[r2SCAN+rVV10] model SiOCH: methylated a-SiO₂, 2.8 Si-CH₃ nm⁻², 1.4 OH nm⁻², tetraisopropoxohafnium adsorbed, 1.45 nm² cell (remark: one patch of a glass that a learned potential made; the slab may have a lower form): difference in cell dipole moment, after minus before adsorption (positive if its positive end points outward) = 0.35 e Å, ZPE correction to the adsorption energy = 0.12 eV, entropy change upon adsorption within the harmonic approximation, T = 250 °C, p = 1 bar = -271 J/(mol K)
[r2SCAN+rVV10] a-Al₂O₃ slab with 7.2 surface OH per nm², benzoic acid adsorbed, 1.11 nm² cell (remark: includes a surface proton's move; one patch of a glass that a learned potential made; the slab has a lower form): difference in cell dipole moment, after minus before adsorption (positive if its positive end points outward) = 0.51 e Å, ZPE correction to the adsorption energy = 0.00 eV, entropy change upon adsorption within the harmonic approximation, T = 250 °C, p = 1 bar = -208 J/(mol K)
[r2SCAN+rVV10] bare W(110), pinacolborane adsorbed, 1.13 nm² cell: difference in cell dipole moment, after minus before adsorption (positive if its positive end points outward) = 0.74 e Å, change in work function upon adsorption = -1.19 eV, ZPE correction to the adsorption energy = -0.08 eV, entropy change upon adsorption within the harmonic approximation, T = 250 °C, p = 1 bar = -184 J/(mol K)
[r2SCAN+rVV10] amorphous Si₃N₄ with 4.3×10¹⁴ cm⁻² NH₂ and 4.3×10¹⁴ cm⁻² NH, ZrCl4 adsorbed, 1.16 nm² cell (remark: one patch of a glass that a learned potential made; the slab has a lower form): difference in cell dipole moment, after minus before adsorption (positive if its positive end points outward) = -1.09 e Å, ZPE correction to the adsorption energy = 0.05 eV, entropy change upon adsorption within the harmonic approximation, T = 250 °C, p = 1 bar = -188 J/(mol K)
[r2SCAN+rVV10] a-HfO₂ slab with 6.7 surface OH per nm², tetrakis(dimethylamido)hafnium adsorbed, 1.19 nm² cell (remark: includes a rearrangement of the surface; one patch of a glass that a learned potential made): difference in cell dipole moment, after minus before adsorption (positive if its positive end points outward) = 0.10 e Å, ZPE correction to the adsorption energy = 0.15 eV, entropy change upon adsorption within the harmonic approximation, T = 250 °C, p = 1 bar = -301 J/(mol K)
[r2SCAN+rVV10] Si(110), with one H on each top Si atom, PH3 adsorbed, 1.25 nm² cell: difference in cell dipole moment, after minus before adsorption (positive if its positive end points outward) = 0.08 e Å, ZPE correction to the adsorption energy = 0.02 eV, entropy change upon adsorption within the harmonic approximation, T = 250 °C, p = 1 bar = -96 J/(mol K)
[r2SCAN+rVV10] clean Mo(110) surface, (dimethylamino)dimethyl(octyl)silane adsorbed, 1.54 nm² cell (remark: crowded by its periodic images): difference in cell dipole moment, after minus before adsorption (positive if its positive end points outward) = 1.09 e Å, change in work function upon adsorption = -1.30 eV, ZPE correction to the adsorption energy = -0.09 eV, entropy change upon adsorption within the harmonic approximation, T = 250 °C, p = 1 bar = -249 J/(mol K)
[r2SCAN+rVV10] clean Cu(111) surface, hexanethiol adsorbed, 0.88 nm² cell (remark: crowded by its periodic images): difference in cell dipole moment, after minus before adsorption (positive if its positive end points outward) = 0.63 e Å, change in work function upon adsorption = -1.28 eV, ZPE correction to the adsorption energy = -0.01 eV, entropy change upon adsorption within the harmonic approximation, T = 250 °C, p = 1 bar = -191 J/(mol K)